compound, symmetry, system, theory, remark, result
Ru, P63/mmc, "free-standing 1.07 nm thick (0001) film, 5 atomic layers, with 7.9 N atoms/nm² adsorbed in an ordered layer on the top face", DFT-r2SCAN, -, height of N above the film's highest atom 1.05 Å; shortest distance from adsorbed N to Ru 1.89 Å
IrAl, Pm-3m, "free-standing 0.64 nm thick (110) film, 3 atomic layers, with 7.9 N atoms/nm² adsorbed in an ordered layer on the top face", DFT-r2SCAN, the adsorbed layer is unstable against desorbing as molecules, height of N above the film's highest atom 0.75 Å; shortest distance from adsorbed N to Al 1.84 Å; shortest distance from adsorbed N to Ir 1.97 Å
molybdenum, "Im-3m, no. 229", "free-standing (100) nanofilm (thickness 0.63 nm), 4 layers of atoms, upper face decorated with ordered nitrogen adatoms at an areal density of 10.1 nm⁻²", DFT-r2SCAN, "magnetic here, unlike the bulk, perhaps spuriously", height of N above the film's highest atom 0.27 Å; shortest distance from adsorbed N to Mo 2.03 Å